compound	system	functional	remark	reverse barrier height referenced to an intermediate [eV]
silanol-terminated alpha-quartz SiO<sub>2</sub> (0001) surface, 9.7 OH nm⁻², all geminal	etch step (*O)SiF3 + HF(g) + HF(g) → *OH + HF(g) + SiF4(g) (HF breaking the last Si-O back bond, with a second HF as the proton's relay; once the site has reacted with 1 HF), simulation cell with a 1.44 nm² cross-section parallel to the surface	ωB97M-V//r2SCAN+rVV10	r2SCAN+rVV10 missed its lab check on barriers; a higher saddle may lie on the way; other bonds change too; the saddle covers only a later part of the step; the saddle covers only part of the step	0.62